First-principles data

Calculations on a neutral sulfur monovacancy (V_S) in Nb3S4 in P63/m (S-rich chemical potentials) with r2SCAN yield an energy of formation of 3.5 eV.

In the lab, CdP2Sn (I-42d) shows a formation enthalpy of -89.8 kJ/mol. Calculations on chalcopyrite CdP2Sn with r2SCAN+rVV10 yield an enthalpy of formation of -0.2 eV/atom.

With r2SCAN, we obtain for C18OZr19 in R-3 a magnetic moment per atom of 0.0 Bohr magnetons per atom.

Calculations on a dilute Se impurity in ordered Zr0.125Ti0.875N in Fm-3m with r2SCAN yield a solution energy of Se on the N site of 1.41 eV, a ΔH_sol(Se on N site) at saturation of 3.53 eV and a relaxation volume of Se on the N site of 15.1 Å^3.

Calculations on BiO2Zr2 in I4/mmm with r2SCAN+rVV10 yield a volume per atom of 16 A^3/atom.

Calculations on CeMnO6Sr2 in P21/c with r2SCAN yield an enthalpy of formation of -3.0 eV/atom.

With r2SCAN, we obtain for the (101) surface of Ni5Pd2 in Ibam a vacuum work function of 4.7 eV.

Calculations on Pt2SnTe3 in P-3m1 with r2SCAN+rVV10 yield a shear modulus of elasticity of 32 GPa and a Young modulus of 81 GPa.

Calculations on Hg2SnSiP4 in I-4 with the study of doping limits (r2SCAN, against HSE06's band edges) yield an n-type dopability limit below the conduction-band minimum (CBM) of -0.19 eV and a p-type pinning level E_pin − E_VBM of 0.44 eV.

Calculations on Ir2La3 in R-3 with r2SCAN (remark: the magnetic order is undecided) yield a magnetic moment per atom of 0.0 Bohr magnetons per atom.

With HSE06, we obtain for AsO3Sc in Pnma a calculated direct band gap of 3.74 eV.

With r2SCAN, we obtain for AlGa2Ti2 in P4/m an incompressibility of 120 GPa.